Calculated properties

[r²SCAN+U] Gd5Mo2O12 in P1: depth of the opposite-spin VBM below the overall VBM = 0.65 eV, CBM offset between the two spin channels = 0.00 eV
[r²SCAN+U+rVV10] V3OF11 in P1, #1: depth of the opposite-spin VBM below the overall VBM = 2.22 eV, CBM offset between the two spin channels = 0.32 eV
[r²SCAN+rVV10] Cs3Pm3PaS8 in R-3m, #166: depth of the opposite-spin VBM below the overall VBM = 2.23 eV, CBM offset between the two spin channels = 0.07 eV
[r²SCAN+U] Tl2PuO2Cl4 in C2/m: depth of the opposite-spin VBM below the overall VBM = 0.04 eV, CBM offset between the two spin channels = 0.30 eV
[r²SCAN+U] Rb2KMoF6 in Fm-3m: depth of the opposite-spin VBM below the overall VBM = 3.29 eV, CBM offset between the two spin channels = 0.17 eV
[DFT-r2SCAN] RbAg2HfF8 in C2/m, #12: depth of the opposite-spin VBM below the overall VBM = 0.37 eV, CBM offset between the two spin channels = 3.21 eV
[r²SCAN+rVV10] C4H14Cl2N2OV in C2/c, #15: depth of the opposite-spin VBM below the overall VBM = 1.88 eV, CBM offset between the two spin channels = 0.47 eV
[r²SCAN+rVV10] C4H6Cl2CuN2O2 in Pc: depth of the opposite-spin VBM below the overall VBM = 0.29 eV, CBM offset between the two spin channels = 1.09 eV
[r²SCAN+U] BaSr2Cr2O8 in C2: depth of the opposite-spin VBM below the overall VBM = 2.35 eV, CBM offset between the two spin channels = 0.87 eV
[DFT-r2SCAN] InCr5Se8 in C2/m, #12: depth of the opposite-spin VBM below the overall VBM = 0.31 eV, CBM offset between the two spin channels = 0.56 eV
[r²SCAN+U+rVV10] KPbTiCl6 in Cc, #9: depth of the opposite-spin VBM below the overall VBM = 1.48 eV, CBM offset between the two spin channels = 0.53 eV
[r²SCAN+U] CsIn2PuBr6 in P1, #1: depth of the opposite-spin VBM below the overall VBM = 0.10 eV, CBM offset between the two spin channels = 1.65 eV